First-principles data

Formula; Space group; Theory; Remark; Result
Mn1 O3 Si1; R-3, rhombohedral; PBEsol+SOC; doubtful; direction-averaged hole mass m_h (harmonic mean) 3.992 mₑ
Sr5N2S2; C2/m; DFT (r2SCAN); -; direction-averaged hole mass m_h (harmonic mean) 2.302 mₑ
Bi1 La1 Rb2 Se4; P2/m, monoclinic; DFT (r2SCAN); -; direction-averaged hole mass m_h (harmonic mean) 0.676 mₑ
Cs2SrMgBi2; P-4m2; DFT-PBEsol; -; "direction-averaged hole mass m_h (harmonic mean) 0.796 mₑ; modulus of rigidity (Hill average) 8.55 GPa; Young's modulus (Voigt–Reuss–Hill average) 21.93 GPa; C11 32.24 GPa; C12 10.32 GPa"
Al2 Ca1 O4; Cmcm, orthorhombic; TASK; -; direction-averaged hole mass m_h (harmonic mean) 1.213 mₑ
ordered Mg0.6Zn0.4Se; I-4m2, tetragonal; r²SCAN+D3(BJ); -; direction-averaged hole mass m_h (harmonic mean) 0.462 mₑ
P1 Ru1 Ta1; F-43m, cubic; DFT (r2SCAN); -; direction-averaged hole mass m_h (harmonic mean) 0.620 mₑ
Ac1 K1 Pb1 Se4 Sn1; I-4m2, tetragonal; DFT-PBEsol; -; "direction-averaged hole mass m_h (harmonic mean) 0.093 mₑ; highest zone-center phonon frequency of the computed cell 195.5 cm-1"